First-principles data

We ran r2SCAN on Pd_Zr in monoclinic O2Zr and found that its nearest-neighbour Pd–O distance, charge state -2 is 1.97 Å, its palladium displacement from the lattice site in the -2 charge state is 0.79 Å, its nearest-neighbour Pd–O distance, charge state -3 is 2.07 Å, its palladium displacement from the lattice site in the -3 charge state is 0.80 Å, its nearest-neighbour Pd–O distance, charge state -4 is 1.96 Å and its palladium displacement from the lattice site in the -4 charge state is 1.28 Å.